First-principles data

Within GGA-PBEsol, Sc2TaNbO8 (space group P-1, no. 2) is found to have a transverse speed of sound in a polycrystal of 4.129 km/s and an elastic Debye temperature of 602.8 K.
Ca4Cd4SiGe3 (space group I4mm, no. 107) was studied in GGA-PBEsol, where its volume equals 22.9 Å³ per atom.